Computed values

| crystal | space group | method | result |
|---|---|---|---|
| Hf₂TaWC₄ | Pmmn, #59 | PBEsol | volumetric mass density 14.20 g/cm³; energy relative to competing phases 51 meV atom⁻¹; density of states at the Fermi energy 0.41 per eV per atom |
| Ca2MoO5 | C2 | HSE06 | calculated min. direct gap 4.49 eV |